the aqueous cleavage of the Si-N bond of Si(NH2)3-N(SiH3)2 (a cluster model of silicon nitride) by two HF, 3 further explicit waters, etchant at 1 mol/L, its parts already together, associative path by ωB97M-V/SMD//B3LYP-D4 (remark: this method missed its lab check; the change with temperature is unreliable; probably overstates the barrier, as another protonated group would leave first; another path, with a much lower barrier, may be taken instead; ωB97M-V's Si-N barriers are far below those from measured etch rates) => overall free-energy barrier ΔG‡ (80 °C, largest climb from the reactants or any earlier minimum) 80.3 kJ mol⁻¹, log10 of the pseudo-first-order Eyring rate constant per bond in s⁻¹ at 80 °C and 1 mol/L preassociated etchant 1.0